{"formula": "monoclinic Mg3PaN4", "sg": "P2/c", "xc": "DFT-r2SCAN", "volume [Å³/atom]": 11.9}
{"formula": "orthorhombic K2CdTe2", "sg": "Ibam", "xc": "r²SCAN+rVV10", "density [g/cm³]": 3.96, "cohesive energy [eV/atom]": 2.66}
{"formula": "Fe3Ni3Pt2", "sg": "Pmmm", "case": "neutral Fe vacancy", "xc": "DFT-r2SCAN", "change of the net moment by a vacancy [μB]": -3.06}
{"formula": "rhombohedral Zr3O", "sg": "R32", "case": "(0001) slab", "xc": "DFT (LDA)", "surface energy [J/m2]": 2.09}
{"formula": "orthorhombic CoB", "sg": "Pnma", "case": "interstitial N atom", "xc": "DFT-r2SCAN", "binding energy of one added N atom [eV]": -3.85, "volume that one added N atom takes up [Å³]": 11.7, "change of the cell's net moment with one N atom added [μB]": 0.92}
{"formula": "tetragonal Cu2CdSnTe4", "sg": "I-42m", "case": "(001) slab", "xc": "DFT-r2SCAN", "remark": "on (001), O next to Cu, H to Te", "energy of H2O's fragments side by side in r2SCAN [eV]": 1.38}
{"formula": "orthorhombic CdIn2GeN4", "sg": "Pmn21", "xc": "r²SCAN+rVV10", "shear modulus [GPa]": 63, "Young's modulus [GPa]": 167}
{"formula": "orthorhombic Hf3CuGa3", "sg": "Cmcm", "case": "(112) slab", "xc": "DFT-r2SCAN", "surface energy [J/m2]": 1.79}
{"formula": "tetragonal MgHf", "sg": "P4/nmm", "case": "(001) slab", "xc": "DFT-r2SCAN", "remark": "on (001), next to Mg", "energy of H2O's fragments side by side in r2SCAN [eV]": -1.97}
{"formula": "6H-BaTiO3", "case": "(10-13) slab", "measured": "BaTiO3 (phase not stated): electron affinity 3.82 eV (conduction band minimum relative to vacuum)", "xc": "r²SCAN+rVV10", "remark": "the crystal distorts in a learned potential", "semilocal electron affinity [eV]": 3.73, "semilocal ionisation energy [eV]": 5.97}
{"formula": "orthorhombic AgCuIn2Sn2S8", "sg": "Imm2", "case": "(010) slab", "xc": "r²SCAN+rVV10", "surface energy [J/m2]": 0.81}
{"formula": "cubic CaRh4Bi12", "sg": "Im-3", "xc": "DFT-r2SCAN", "net magnetic moment [μB/atom]": 0.00}
{"formula": "K2AuSb", "sg": "Cmcm", "xc": "r²SCAN+rVV10", "density [g/cm³]": 5.01, "energy above competing phases [meV/atom]": -37, "cohesive energy [eV/atom]": 2.70}
{"formula": "tetragonal CsIrO4", "sg": "I41/a", "xc": "DFT-r2SCAN", "formation energy [eV/atom]": -0.93}
{"formula": "hexagonal ScHf", "sg": "P-6m2", "xc": "DFT-r2SCAN", "volume [Å³/atom]": 23.2}
{"formula": "orthorhombic Te2SO7", "sg": "Pmn21", "xc": "DFT-HSE06", "calculated least direct gap [eV]": 5.03, "calculated band gap with spin-orbit coupling [eV]": 4.80}
{"formula": "ZB InP", "case": "(100) slab", "measured": "InP (F-43m): surface energy 0.86 J/m² ((110) face, fracture surface energy)", "xc": "r²SCAN+rVV10", "surface energy [J/m2]": 1.09}
{"formula": "monoclinic MgAu2F8", "sg": "P21/c", "xc": "DFT-r2SCAN", "formation energy [eV/atom]": -1.92}
{"formula": "Li2Cd3O4", "sg": "R-3m", "case": "(0001) surface", "xc": "the study of adsorption in HSE06+D4 (starting from r²SCAN's structures)", "remark": "at this coverage", "adsorption energy of H by HSE06+D4 [eV]": 0.19}
{"formula": "orthorhombic Sr2Ga6O11", "sg": "Pnnm", "xc": "DFT-HSE06", "net magnetic moment [μB/atom]": 0.00}
{"formula": "monoclinic RbLiCdO2", "sg": "C2/m", "xc": "DFT-r2SCAN", "bulk modulus [GPa]": 52}
{"formula": "MgMoN2", "sg": "P63/mmc", "xc": "DFT-PBEsol", "calculated least direct gap [eV]": 1.64}
{"formula": "monoclinic Ca6Cd2O", "sg": "C2/m", "xc": "r²SCAN+rVV10", "elongation of the equilibrium shape": 1.03, "flatness of the equilibrium shape": 1.01, "share of the equilibrium shape on its main form of face [%]": 22, "mean surface energy of the equilibrium shape [J/m²]": 0.697, "formation energy of a 5 nm particle [eV per atom]": -0.699, "sphericity of the equilibrium shape": 0.96}
{"formula": "monoclinic MoGeAs", "sg": "C2/m", "case": "(001) slab", "xc": "DFT-r2SCAN", "surface energy [J/m2]": 1.36}
{"formula": "monoclinic K2Pt2Sn", "sg": "C2/c", "xc": "r²SCAN+rVV10", "net magnetic moment [μB/atom]": 0.00}
{"formula": "tetragonal NbMnPd6", "sg": "P4/mmm", "xc": "DFT-r2SCAN", "bulk modulus [GPa]": 178}
{"formula": "CsGaS2-mC16", "sg": "C2/c", "xc": "r²SCAN+rVV10", "bulk modulus [GPa]": 19}
{"formula": "Pd5TlSe", "sg": "P4/mmm", "xc": "DFT-r2SCAN", "density [g/cm³]": 11.45, "energy above competing phases [meV/atom]": 5, "cohesive energy [eV/atom]": 3.84, "states at Fermi level [per eV per atom]": 0.44}
{"formula": "orthorhombic Al5As3S3", "sg": "Pmm2", "xc": "DFT-HSE06", "calculated least direct gap [eV]": 2.25, "calculated band gap with spin-orbit coupling [eV]": 2.24}
{"formula": "Sc2TiRe3", "sg": "R-3m", "xc": "DFT-r2SCAN", "bulk modulus [GPa]": 192}
{"formula": "monoclinic Sc6Sb5Te", "sg": "C2/m", "xc": "r²SCAN+rVV10", "shear modulus [GPa]": 44, "Young's modulus [GPa]": 110}
{"formula": "Mg16Sn7Ge8SiP32", "sg": "I-4", "xc": "r²SCANh", "calculated band gap with spin-orbit coupling [eV]": 2.28, "density [g/cm³]": 3.17, "energy above competing phases [meV/atom]": 8}